We ran r2SCAN+rVV10 on a neutral v_In center (next to 3 P and 1 Sb) in Ga₄In₂P₃Sb₃ [P3m1] (supercell size: 48 atoms) (remark: doubtful) and found that its cell spin magnetic moment is 0.368 Bohr magnetons and its maximum site-projected spin moment is 0.061 Bohr magnetons.
We ran LDA on a neutral v_S center (site 1 of 2) in TiS₂ [I4/m] (supercell size: 36 atoms) (remark: doubtful: the moment doesn't fit the electron count, so bands are partly filled on this k-mesh) and found that its cell spin magnetic moment is 0.821 Bohr magnetons and its maximum site-projected spin moment is 0.397 Bohr magnetons.
We ran r2SCAN+rVV10 on a Sn_Sb center in PbCs₂SbH [P2₁/m] (substitution level 1/8) and found that its cell spin magnetic moment is 1 Bohr magnetons and its maximum site-projected spin moment is 0.370 Bohr magnetons.
We ran r2SCAN on an Os_Re center (site 2 of 3) in Re₆Cs₄Se₁₃ [C2/c] (substitution level 1/12) and found that its cell spin magnetic moment is 1 Bohr magnetons and its maximum site-projected spin moment is 0.286 Bohr magnetons.